Calculated properties

formula & symmetry & case & method & remark & result \\
\hline
elementary step CH3C(C)CH2* + * → CH3C(C)CH* + H* on TaSi2(10-12) with Si termination & - & - & harmonic transition-state theory on RPBE//rev-vdW-DF2 & the surface itself rearranges & base-10 logarithm of the forward reaction rate constant in s⁻¹ at 200 °C 6.4; base-10 logarithm of the forward reaction rate constant in s⁻¹ at 300 °C 7.5; base-10 logarithm of the forward reaction rate constant in s⁻¹ at 400 °C 8.3 \\
reaction of aqueous Hf(OH)4(H2O)2 with C2H4O2 to form Hf(C2H3O2)(OH)3(H2O)3 & - & ligand, in any protonation state: acetate & PBE0-D3(BJ)/SMD//B3LYP-D4 with 12 explicit outer waters & not checked against measurements, and ωB97M-V/SMD's mean absolute error on binding constants is 1.8 log units & log K at 25 °C 2.6 \\
Mo & Im-3m, #229 & freestanding 1.1-nm-thick (100)-oriented thin film, thickness: 7 atomic layers, top-side adsorbate: ordered Cl at 10.1 atoms/nm², temperature: 300 K, transport direction: [011] & r2SCAN & not checked against measurements; its moments are unsure; the adsorbed atoms are so close that they probably repel and overlap; a lower magnetic state may have been missed & ballistic electrical conductance per unit width with a rigid -0.2 eV shift of the Fermi level 12.0 G₀/nm; ballistic electrical conductance per unit width with a rigid -0.1 eV shift of the Fermi level 11.8 G₀/nm; ballistic electrical conductance per unit width with a rigid +0.1 eV shift of the Fermi level 12.0 G₀/nm; ballistic electrical conductance per unit width with a rigid +0.2 eV shift of the Fermi level 12.4 G₀/nm \\
gas-phase reaction AlMe2Cl + HF → AlMeFCl + CH4 & - & - & ωB97M(2)//PBE0-D3(BJ) & not checked against measurements; the reactants first form a complex; the barrier from the reactants' complex may be much higher & enthalpy of activation, ΔH‡, at T = 298 K for a single step, with separated reactants as the zero of enthalpy -17.1 kJ/mol \\
Ge–Hg pair (neutral atoms, isolated) & - & lowest electronic state found, head-on collision, vs. center-of-mass energy & scalar-relativistic ωB97M-V & not checked against measurements & closest-approach distance at 1 eV 2.081 Å; closest-approach distance at 3 eV 1.913 Å; closest-approach distance at 10 eV 1.675 Å; closest-approach distance at 30 eV 1.433 Å; closest-approach distance at 100 eV 1.165 Å; closest-approach distance at 300 eV 0.927 Å \\
(100) facet of δ-Ni2Si (b < a < c setting), Ni-terminated, with adsorbed NH & - & surface cell area 1.05 nm² & optB88-vdW//rev-vdW-DF2 & not checked against measurements; the surface itself rearranges & average formation energy per adsorbed species at 11.5 per square nanometre, relative to NH3 and H2 in the gas phase 0.34 eV; average formation energy per adsorbed species at 13.4 per square nanometre, relative to NH3 and H2 in the gas phase 0.47 eV \\
amorphous InGaZnO4 (cooled at 3 K/ps) & - & In atom (bonded to 6 O at 2.09 to 2.38 Å), defect-free, quenched sample 4 & r²SCAN with semicore states & such values missed their lab check, which had only other elements; a learned potential made the glass & ¹¹⁵In nuclear quadrupole coupling constant (C_Q) -244 MHz \\
reactant complex of the gas-phase oxidative addition NbCp(CO)3 + Si2H6 → Nb(SiH3)2Cp(CO)3 & - & 2S+1 = 1 & ωB97M-V//ωB97X-D3(BJ) & not checked against measurements & enthalpy at 298 K with respect to the infinitely separated reactants -84.2 kJ/mol \\